Simulation summary

WP in #187
functional: PBEsol
bulk elastic modulus: 259 GPa

cubic Laves phase ScAl₂
functional: LDA
formation energy per atom: -0.54 eV/atom
experiment: formation enthalpy = -141.6 kJ/mol (reaction calorimetry)

SnSi₂O₆ in #21, +1.5% biaxial strain in the (001) plane
functional: PBEsol
longest O–neighbour distance in the first coordination sphere: 1.633 Å
ε_zz (z normal to the (001) plane): -2.067 %

InAuO in #67, at 9 GPa
functional: r²SCAN
mean atomic volume: 17.4 Å³ per atom